First-principles data

Crystal & Space group & System & Method & Remark & Result \\
\hline
inverse perovskite Sr3GeO & Pnma & substitutional selenium impurity at the germanium site (Se_{Ge}), 1 of 8 replaced & r2SCAN meta-GGA & - & a-axis lattice constant 7.250 angstrom; b lattice parameter 10.08 angstrom; lattice parameter c 7.099 angstrom; mean dopant–neighbour distance over the 8 closest atoms 3.323 angstrom; volume change per atom 0.559 % \\
NaBa3Ta2O9 & P-3m1 & N substituting for O (next to 2 Ta), 1 in 18 & SevenNet-l3i5 (machine-learned potential) & - & substitution energy E_sub 4.89 eV \\
Zr2Ta2MoC5 & C2/m & substitutional phosphorus impurity at the carbon site (P_{C}) (next to 6 Ta), 1 of 15 replaced & r2SCAN meta-GGA & - & a-axis lattice constant 5.630 angstrom; b lattice parameter 3.251 angstrom; lattice parameter c 13.26 angstrom; mean dopant–neighbour distance over the 6 closest atoms 2.463 angstrom; volume change per atom 3.455 % \\
1T-PtSe2 & - & - & HSE06+D3(BJ) & doubtful: it relaxed to a cell whose proportions differ from the given one's by over 8% & density of states within about 0.4 eV of the Fermi energy 0.180 states/eV per atom \\
rhombohedral Te4O9 & R-3, #148 & Te-site Au (6-fold site), 1/8 substitution & HSE06+D3(BJ) & doubtful: it includes the strain energy of another functional's geometry & substitution energy E_sub 7.74 eV \\
epsilon-Ti2N & P42/mnm & - & revTPSS & - & density of states within about 0.4 eV of the Fermi energy 0.504 states/eV per atom \\
SrHI & - & substitutional selenium impurity at the iodine site (Se_{I}) in a sheet, 1 of 8 replaced & r2SCAN+rVV10 & doubtful & electron affinity (EA) 5.73 eV \\
chalcopyrite CuInTe2 & - & substitutional titanium impurity at the copper site (Ti_{Cu}), 1 of 8 replaced & r2SCAN meta-GGA & - & a-axis lattice constant 6.290 angstrom; lattice parameter c 12.58 angstrom; mean dopant–neighbour distance over the 4 closest atoms 2.751 angstrom; volume change per atom 2.705 % \\
omega-phase Ti & - & - & DFT (PBEsol) & - & density of states within about 0.4 eV of the Fermi energy 1.147 states/eV per atom \\
(110) AgCu6 surface & Immm & 10.5 Å thin film & HSE06 hybrid DFT & - & calculated electronic band gap 0.00 eV \\
TaNbAs2 & Imm2 & -2.4% biaxial strain in the (001) plane, {001} in the parent tetragonal cell & HSEsol & - & calculated ε(lowest unoccupied) − ε(highest occupied) 0.000 eV \\
(101) ScW surface & P4/nmm & 11.8 Å thin film & r2SCAN meta-GGA & - & surface energy γ 2.13 J m⁻² \\
In4AlN3P2 & R3m & - & r2SCAN meta-GGA & - & volume per atom 18.1 Å^3/atom \\
PtPd6Ag & Fm-3m & - & DFT-LDA & - & density of states within about 0.4 eV of the Fermi energy 1.373 states/eV per atom \\
HfW3Mo4N8 & Pm & substitutional carbon impurity at the nitrogen site (C_{N}) (site 5 of 8), 6.25% C-doped & r2SCAN meta-GGA & doubtful: the cells may differ in a second way, such as a distortion that only some of them made, so their differences needn't come from the stated change & density of states within about 0.4 eV of the Fermi energy 0.349 states/eV per atom \\
BaNi4Ga6 & P-6m2 & neutral gallium vacancy (V_{Ga}) (12-fold site), 33 atoms/cell & r2SCAN meta-GGA & - & mean radial displacement of the defect's first coordination shell (positive outward) -0.025 angstrom; maximum host-atom displacement 0.224 angstrom \\
RbMnVBr6 & P312 & - & HSE06 hybrid DFT & - & net magnetic moment μ 0.78 Bohr magnetons per atom \\
AgZn2AlO4 & I-42m & substitutional lead impurity at the aluminum site (Pb_{Al}), 1 of 4 replaced & DFT-LDA & doubtful & net μ_spin per cell 0.104 μ_B; maximum local spin moment 0.035 μ_B \\
In2SnO5 & Cmcm & - & MACE-MPA-0+D3(BJ) (machine-learned potential) & - & frequency of the lowest Γ-point optical mode (negative values denote imaginary frequencies) 69.78 cm⁻¹ \\
CrIr4 & - & (110) film, about 8 Å thick ({210} on the underlying cubic axes), with Au for the outermost Ir & r2SCAN meta-GGA & - & density of states within about 0.2 eV of the Fermi energy 0.863 states/eV per atom; spin polarization around the Fermi energy 25.92 %; maximum local spin moment 2.990 μ_B \\
Hf4O & R-3 & neutral interstitial nitrogen (N_{i}), 30-atom cell, O-rich growth conditions & r2SCAN+D3(BJ)-ATM & - & defect formation enthalpy ΔH_f -4.10 eV \\
ZrRhPdAl & I-4m2 & neutral zirconium vacancy (V_{Zr}), 32 atoms/cell & DFT (PBEsol) & doubtful: the average over energy may be far from the value at the Fermi level itself, and can even change the other way & density of states within about 0.4 eV of the Fermi energy 0.450 states/eV per atom \\
TaPdTe2 & P21/c & sheet, 1 layer & vdW-DF3-opt2 & - & work function 4.56 eV \\
Ga4TeSeS2 & Cm & - & DFT-LDA & doubtful & m_e* 0.15 m₀ \\
MoPt6Ni5 & - & (001) film, about 11 Å thick ({110} on the underlying tetragonal axes), with Co for the outermost Ni & DFT (PBEsol) & - & mean nearest-neighbour distance 2.569 angstrom; geometric thickness (center to center of the outermost atoms) 9.454 angstrom; shortest interatomic distance between a substituted site and the remainder of the film 2.532 angstrom \\
In5GaP6 & P3m1 & neutral indium vacancy (V_{In}) (site 3 of 5), 36 atoms/cell & PBE0 & doubtful: the moment doesn't fit the electron count, so bands are partly filled on this k-mesh & calculated ε(lowest unoccupied) − ε(highest occupied) 0.000 eV; net μ_spin per cell 1.5 μ_B; maximum local spin moment 0.361 μ_B \\
Ni8Sb & I4/mmm & (110) surface, 10.6 Å film & vdW-DF-C09 & - & work function 4.72 eV \\
KAlSe2 & C2/c & - & SCAN & - & photon energy at which the absorption coefficient reaches 10 μm⁻¹ 4.309 eV; 589 nm reflectivity 12.96 %; index of refraction at 589 nm 2.125; k (589 nm) 0.000; index of refraction at 193 nm 2.509; k (193 nm) 1.603 \\
ScBi2S4Cl & C2/m & substitutional iodine impurity at the sulfur site (I_{S}) (next to 1 Bi and 2 Sc), 1 of 12 replaced & r2SCAN+SOC & - & calculated largest energy gap near the Fermi level 1.285 eV; calculated ε(lowest unoccupied) − ε(highest occupied) 0.000 eV \\
CdAl4P4Se & R3m & neutral P vacancy (site 3 of 4), 40-atom cell, from the pure elements & DFT-LDA & doubtful: it includes the strain energy of another functional's geometry & defect formation enthalpy ΔH_f 4.21 eV \\
(101) Tl2MnCl2Br4 surface & I4/mmm & 22.8 Å thin film & DFT (PBEsol) & - & maximum local spin moment 2.791 μ_B \\
PtSn2 & P21/c & - & r2SCAN meta-GGA & - & min. internuclear distance 2.665 angstrom \\